{"compound": "Ru(PF3) adsorbed on Ru(0001) precovered with 5.9 P per nm²", "system": "1.02 nm² cell", "method": "rev-vdW-DF2", "remark": "this method missed its lab check on clean surfaces; the surface itself rearranges", "formation energy relative to Ru(s), HF(g), PH₃(g) and H₂(g) [eV]": -2.67}